First-principles data

Q: What does DFT (r2SCAN) give for AlB₂CrFe (Amm2, No. 38)?
A: The plasma frequency is 1.30 eV, the vF,rms is 2.11 ×10⁵ m/s, the bulk resistivity × electron mean free path is 70.3 ×10⁻¹⁶ Ω m², the lowest plasma frequency ωp is 1.19 eV, the ħω_p (max) is 1.42 eV and the ρλ product along the best axis is 63.1 ×10⁻¹⁶ Ω m².